Simulation summary

With r2SCAN+rVV10, we obtain for the reaction CoCp2 → C10H9Co* + H* (by C-H scission; CoCp2 = bis(cyclopentadienyl)cobalt) on bare Ru(0001) (1.01 nm² cell) a Bader charge of the reacting C atom at the transition state of -0.30 e and a Bader charge of the reacting H atom at the transition state of -0.01 e. Calculations on interstitial H in CuAu-I ordered InGaAs2 [P-4m2] (In and Ga in alternate (001) planes (the real alloy is mostly random), charge +1, Cs symmetry, local vibrational mode: the 3rd highest of 3, a bend or wag of H across its bond to As) with DFT (r2SCAN) (remark: less sure, as it changed much in a smaller cell) yield a harmonic wavenumber of 408 cm-1 and a harmonic wavenumber (D in place of the defect's H) of 301 cm-1.